With LAK on r²SCAN geometries, we obtain for a Zn atom (bonded to 4 O and 1 H; to 5 O without the defect; 1.84 Å from the defect) at an O vacancy holding one H (charge +1; as H on metal; the missing O was bonded to 1 In, 1 Ga and 1 Zn; nearest metals Zn at 2.0 Å, Ga at 2.0 Å, In at 2.5 Å, Ga at 2.7 Å and Ga at 3.1 Å) in amorphous InGaZnO4 (remark: such values missed their lab check; a learned potential made the glass) a ⁶⁷Zn quadrupole coupling C_Q (eQV_zz/h) of -21.7 MHz.
With DFT-r2SCAN, we obtain for a Zn atom (bonded to 4 O; 3.63 Å from the defect) at interstitial H (charge -1; as a hydroxyl; nearest metals Ga at 2.5 Å, Zn at 2.8 Å, In at 2.9 Å, Ga at 3.0 Å and Zn at 3.3 Å) in amorphous In-Ga-Zn oxide (In:Ga:Zn = 1:1:2) (remark: such values missed their lab check; a learned potential made the glass; metals trap two of the electrons, and in HSE06 such forms are almost never as stable as charge +1; includes a lasting rearrangement of the glass) a ⁶⁷Zn quadrupole coupling C_Q (eQV_zz/h) of 26.5 MHz and an EFG asymmetry parameter η of 0.83.
With HSE06 on r²SCAN geometries, we obtain for a Zn atom (bonded to 4 O; 3.25 Å from the defect) at interstitial H (charge -1; as H on metal; nearest metals Zn at 1.7 Å, In at 1.9 Å, Zn at 2.6 Å, Zn at 2.8 Å and Zn at 3.2 Å) in non-crystalline In-Zn oxide of metal composition In:Zn = 1:3 (remark: such values missed their lab check; a learned potential made the glass; usually not the lowest form at this charge) a ⁶⁷Zn quadrupole coupling C_Q (eQV_zz/h) of -19.2 MHz.
With HSE06 on r²SCAN geometries, we obtain for a Zn atom (bonded to 4 O at 1.93 to 2.00 Å) in amorphous In-Ga-Zn oxide (In:Ga:Zn = 1:1:4) (defect-free, quenched sample 1) (remark: such values missed their lab check; a learned potential made the glass) a ⁶⁷Zn quadrupole coupling C_Q (eQV_zz/h) of 14.5 MHz.
With DFT-r2SCAN, we obtain for a Zn atom (bonded to 5 O; 3.83 Å from the defect) at interstitial H (charge -1; as H on metal; nearest metals Zn at 1.6 Å, In at 1.9 Å, In at 2.4 Å, In at 3.1 Å and In at 3.2 Å) in amorphous oxide with a metal composition of In:Ga:Zn = 4:2:3 (remark: such values missed their lab check; a learned potential made the glass; usually not the lowest form at this charge; includes a lasting rearrangement of the glass) a ⁶⁷Zn quadrupole coupling C_Q (eQV_zz/h) of 13.8 MHz and an EFG asymmetry parameter η of 0.60.